[DD-RSH-CAM] fluorite CaF2, In_Ca center: distance from the In atom to its nearest neighbour, F (charge -4) = 2.59 Å, displacement of the In atom from the lattice site (charge -4) = 0.78 Å, distance from the In atom to its nearest neighbour, F (charge -5) = 2.61 Å, displacement of the In atom from the lattice site (charge -5) = 0.65 Å